DFT results

1. YScInN3(100) slab (P4/nmm, no. 129), 6.6-Å-thick slab: r2SCAN electron affinity 3.0 eV
2. FeGeOS(010) slab (P212121, no. 19), 3.6-Å-thick slab: LDA electron affinity 4.5 eV
3. In2GaAl2As5(010) slab (Imm2, no. 44), 6.2-Å-thick slab: HISS+SOC electron affinity 4.7 eV
4. RaCd2Sb2 (P-3m1), (10-11) surface, 11.1 Å film: PBEsol electron affinity 3.3 eV
5. CsZnBr3(001) slab (C2/m, no. 12), 11.6-Å-thick slab: HSE06 electron affinity 2.0 eV
6. Al3AsSb2(100) slab (I-4m2, no. 119), 4.3-Å-thick slab: TASK electron affinity 3.1 eV
7. WMo2Se3Te3, point defect Te(Se)[0] (next to 3 Mo) in a sheet, 27 atoms/cell: vdW-DF-C09 (remark: doubtful) electron affinity 3.7 eV
8. InGaSSe(100) slab (Pmn21, no. 31), 11.7-Å-thick slab: HSE06 electron affinity 4.2 eV
9. ZrGe2O6, film, in (10-11) orientation,, approximately 12 Å thick, indexed in the ordered unit cell, with Se on the outermost O sites: SOGGA electron affinity 3.8 eV
10. Pt3TeS5, isolated sheet: SG4 (remark: doubtful) electron affinity 4.0 eV
11. InGaAl2P4(100) slab (I-42m, no. 121), 5.6-Å-thick slab: HSE06 electron affinity 3.9 eV
12. BeCd3Te4(100) slab (I-42m, no. 121), 15.7-Å-thick slab: HSE06 electron affinity 4.5 eV
13. InAlN2(010) slab (Pna21, no. 33), 10.0-Å-thick slab: AM05 electron affinity 3.9 eV
14. Ga2NAs (R3m), (11-20) surface, 3.6 Å film: PBEsol electron affinity 3.5 eV
15. paratellurite (tellurium dioxide), (101) surface plane, 8.1-Å-thick slab: PBEsol electron affinity 3.7 eV
16. CsCdAs, film, in (100) orientation,, approximately 9 Å thick, indexed in the ordered unit cell, with P on the outermost As sites: r2SCAN electron affinity 2.0 eV